Calculated properties

| formula | symmetry | method | result |
|---|---|---|---|
| ordered HfSSe0.5Te0.5 | P3m1 | rVV10 | elastic stiffness constant C33 42.95 GPa; elastic stiffness constant C44 10.13 GPa; Poisson's ratio νH in the Hill approximation 0.241 |
| NiBiIn4 | P4/mmm | PBEsol | elastic stiffness constant C33 108.4 GPa; elastic stiffness constant C44 6.11 GPa; Poisson's ratio νH in the Hill approximation 0.389; longitudinal wave speed cL in a polycrystal 3.104 km s⁻¹; isotropic aggregate VS 1.321 km s⁻¹; Debye temperature (elastic) 152.4 K |
| ordered Hf0.5Zr0.5VSi | I4mm | HSE06 | elastic stiffness constant C33 360.9 GPa; elastic stiffness constant C44 118.1 GPa; Poisson's ratio νH in the Hill approximation 0.301 |
| Mg3Y2La | P4/mmm | HSE06 | elastic stiffness constant C33 50.13 GPa; elastic stiffness constant C44 35.39 GPa; Poisson's ratio νH in the Hill approximation 0.286 |
| NiAu4Ag | P4/mmm | PBEsol | elastic stiffness constant C33 186.4 GPa; elastic stiffness constant C44 58.27 GPa; Poisson's ratio νH in the Hill approximation 0.405; longitudinal wave speed cL in a polycrystal 3.585 km s⁻¹; isotropic aggregate VS 1.433 km s⁻¹; Debye temperature (elastic) 192.6 K |
| Hf4CuGeN2 | P-6m2 | PBEsol | elastic stiffness constant C33 283.6 GPa; elastic stiffness constant C44 86.10 GPa; Poisson's ratio νH in the Hill approximation 0.295; longitudinal wave speed cL in a polycrystal 4.829 km s⁻¹; isotropic aggregate VS 2.603 km s⁻¹; Debye temperature (elastic) 352.9 K |
| PbGe3 | R3m | LDA | elastic stiffness constant C33 113.0 GPa; elastic stiffness constant C44 31.81 GPa; Poisson's ratio νH in the Hill approximation 0.246; longitudinal wave speed cL in a polycrystal 3.855 km s⁻¹; isotropic aggregate VS 2.237 km s⁻¹; Debye temperature (elastic) 251.1 K |
| HfZrTi2P2 | I4mm | r2SCAN | elastic stiffness constant C33 315.0 GPa; elastic stiffness constant C44 93.02 GPa; Poisson's ratio νH in the Hill approximation 0.256; longitudinal wave speed cL in a polycrystal 6.282 km s⁻¹; isotropic aggregate VS 3.596 km s⁻¹; Debye temperature (elastic) 469.6 K |